Ge(111) capped by a monolayer of F, one on each topmost Ge, etch step (*Ge)3GeF + H2O(g) → (*Ge)2GeF(OH) + *GeH (H2O breaking the Ge-Ge back bond), simulation cell with a 1.25 nm² cross-section parallel to the surface
functional: r²SCAN+rVV10
ZPE correction to Ea (from the adsorbed state): -0.15 eV
zero-point energy correction to the transition-state energy, relative to the separated reactants: -0.07 eV
ZPE contribution to the adsorption energy of the unreacted adsorbed state: 0.08 eV
zero-point energy correction to the reaction energy, from separated reactants to product: -0.01 eV

amorphous SiO2 with 4.1 OH per nm², reaction O-H* + SiH3(NsBu2) → O-SiH3* + HNsBu2 (first ligand exchange; NsBu2 = di-sec-butylamido), 1.45 nm² cell
functional: r²SCAN+rVV10
remark: one patch of a glass that a learned potential made
zero-point correction to the activation barrier (from an intermediate): -0.02 eV
zero-point energy correction to the transition-state energy relative to the separated reactants: -0.09 eV
vibrational zero-point contribution to the adsorption energy ΔE_ads in the pre-reaction complex: 0.01 eV
zero-point vibrational energy (ZPVE) correction to the energy of reaction, from separated reactants to separated products: 0.03 eV